DFT results

Q: What does GGA-PBE give for a thin (010)-oriented layer of TaW (t_film ≈ 9 Å, surface ∥ parent {110}_cubic, outermost Ta → Mo)?
A: The average DOS within approximately ±0.2 eV of the Fermi level is 0.706 states/eV per atom.

Q: What does GGA-PBE give for hcp Ag?
A: The average DOS within approximately ±0.2 eV of the Fermi level is 0.287 states/eV per atom.

Task: estimate the DFT-LDA result for the (001) surface of HfTi4N5 (space group Immm) (22.7 Å film).
Answer: average DOS within approximately ±0.2 eV of the Fermi level 0.426 states/eV per atom

Q: What does GGA-PBE give for a (110) slab of B2 NiAl (space group #221) (thickness t = 14.2 Å)?
A: The average DOS within approximately ±0.2 eV of the Fermi level is 0.504 states/eV per atom.

Task: estimate the GGA-PBE result for the (010) surface of FeB-type TiSi (space group Pnma) (7.3 Å film).
Answer: average DOS within approximately ±0.2 eV of the Fermi level 0.676 states/eV per atom

Q: What does GGA-PBE give for the (0001) surface of Pt2Si3 (space group P63/mmc) (18.0 Å film)?
A: The average DOS within approximately ±0.2 eV of the Fermi level is 0.306 states/eV per atom.

Task: estimate the GGA-PBE result for a (311) slab of body-centered cubic V (thickness t = 6.8 Å).
Answer: average DOS within approximately ±0.2 eV of the Fermi level 1.552 states/eV per atom

Q: What does PBE+rVV10L give for a 2D sheet of ZrSnS2Se2 (space group #10) (number of layers: 1) (remark: doubtful)?
A: The average DOS within approximately ±0.2 eV of the Fermi level is 0.133 states/eV per atom.

Task: estimate the GGA-PBEsol result for AuGaAl (space group #99).
Answer: average DOS within approximately ±0.2 eV of the Fermi level 0.276 states/eV per atom, Fermi velocity averaged over the Fermi surface 9.196 10⁵ m/s, Hill shear modulus 27.57 GPa, Hill-averaged Young's modulus 75.42 GPa, C11 108.4 GPa and C12 78.68 GPa

Task: estimate the GGA-PBEsol result for the (010) surface of Ti3MoCN (space group Imm2) (6.3 Å film).
Answer: average DOS within approximately ±0.2 eV of the Fermi level 0.632 states/eV per atom

Task: estimate the r²SCAN+rVV10 result for a 2D sheet of mackinawite (FeS) (number of layers: 5) (remark: doubtful).
Answer: average DOS within approximately ±0.2 eV of the Fermi level 0.485 states/eV per atom

Q: What does revPBE give for a (010) slab of NbIrGe (space group #62) (thickness t = 5.9 Å)?
A: The average DOS within approximately ±0.2 eV of the Fermi level is 0.818 states/eV per atom.